First-principles data

With AM05, we obtain for Mn2RhSe4 in C2/m, monoclinic (all spins aligned parallel) a net magnetic moment μ of 0.91 μB per atom.

Calculations on RuCu3Al6 in P3m1, trigonal with r2SCAN yield a formation energy of -0.37 eV/atom.

With vdW-DF2, we obtain for IrTi7 in Fm-3m (remark: doubtful: it includes the strain energy of another functional's geometry) a formation energy of -0.12 eV/atom.

With r2SCAN, we obtain for AgBi2S3F in P21/m a lowest photon energy hν with α ≥ 10 μm⁻¹ of 2.150 eV, a reflectance at 589 nm of 39.54 %, a RI at 589 nm of 4.357, an Im(ñ) at 589 nm of 0.360, a RI at 193 nm of 1.330 and an Im(ñ) at 193 nm of 2.065.

With LDA, we obtain for InRhF6 in R-3, rhombohedral (remark: doubtful) a hole effective mass (harmonic mean over directions) of 6.022 m0.

Calculations on CsSrBi in P4/nmm, tetragonal with HSE06 yield an a-axis lattice constant of 5.798 Å, a c lattice constant of 9.051 Å, a crystal density of 4.688 g cm⁻³, an average nearest-neighbor distance of 3.580 Å, a minimum first-shell distance around Bi of 3.402 Å and a longest Bi–X distance (X = first-shell neighbor) of 3.402 Å.

Calculations on NbSn3S2Se6 in P3m1 with rev-vdW-DF2 yield a density of electronic states g(E) within roughly 0.4 eV on either side of the Fermi level of 0.264 states/eV per atom.

With HSE06, we obtain for Cs3SO4H in P-43m, cubic (uniaxial strain ε = +1% along [111]) a computed lowest direct bandgap of 4.096 eV, a hole effective mass (harmonic mean over directions) of 0.571 m0, a strain energy Es of 0.116 meV/atom and a uniaxial stress (tension positive) of 0.251 GPa.

With r2SCAN+rVV10, we obtain for Rh6Pt in C2/m, monoclinic a formation energy of -0.01 eV/atom.

Calculations on NbMo3Co3 in P-6m2 (-2.25% uniaxial strain along [11-20]) with AM05 yield a density of electronic states g(E) within roughly 0.2 eV on either side of the Fermi level of 0.987 states/eV per atom.

Calculations on C8H6Se2 in P21/c (at 1.5 GPa) with rVV10 yield a lowest q = 0 optical phonon frequency ν_opt (minus sign if imaginary) of 40.72 cm-1.

With HSEsol, we obtain for Ge3Si2 in Imma a computed lowest direct bandgap of 0.962 eV.

With PBE0, we obtain for CuSiO3 in Pmma, orthorhombic (-0.8% isotropic strain within the (001) plane) (remark: not the ground state) a maximum local spin moment of 0.752 Bohr magnetons.

Calculations on Ta3W2Mo3 in Pmmm, orthorhombic with revTPSS yield a density of electronic states g(E) within roughly 0.2 eV on either side of the Fermi level of 0.507 states/eV per atom.

With PET-OMat-S (machine-learned potential), we obtain for GaAl6BN8 in P3m1, trigonal an elastic tensor component C44 of 104.7 GPa, a Poisson's ratio (Hill) of 0.320, a hardness (Vickers, empirical estimate) of 12.12 GPa, a vL (polycrystal) of 9.182 km s⁻¹, a polycrystalline shear wave velocity of 4.725 km s⁻¹ and a Debye characteristic temperature from elastic data of 725.6 K.

Calculations on AgCr4MnSe8 in F-43m, cubic (-0.8% isotropic strain within the (001) plane) with PET-OMat-S (machine-learned potential) yield a strain energy Es of 0.612 meV/atom and a mean in-plane stress σ∥ (positive = tensile) of -0.605 GPa.